Crystal & Space group & Method & Result \\
\hline
NiSnSb & Pmn21 & r2SCAN meta-GGA & elastic shear modulus 29 GPa; E 78 GPa \\
GaCd2AgS4 (120) & #31 & r²SCAN+rVV10 & γ_surf 0.52 J/m^2 \\
Zn5Se4S & #160 & r²SCAN+rVV10 & elastic shear modulus 31 GPa; E 80.4 GPa \\
Ni3Cs2S4 & #69 & r2SCAN meta-GGA & calculated density 4.28 g/cm³; signed distance to the hull of all other phases (positive above) -104 meV atom⁻¹; cohesive energy Ec 3.91 eV/atom \\
SnIn2ZnP4 & #121 & r2SCAN meta-GGA & elastic shear modulus 38 GPa; E 97 GPa \\
Ba2O2F2 & #12 & the RPA on formation and cohesion (on r²SCAN's orbitals) & RPA cohesive energy 4.78 eV/atom; energy of formation from the elements within the RPA -3.12 eV/atom \\
LaNiSb & F-43m & r2SCAN meta-GGA & volume per atom 24.0 Å³ per atom \\
ilmenite nickel(II) titanate & #148 & r²SCAN+DMFT at 600 K with a fixed double counting & minimum of the magnetic-ion character at the VBM and at the CBM (DMFT, 0 if gapless or if the gap is set by a wide band) 22 % \\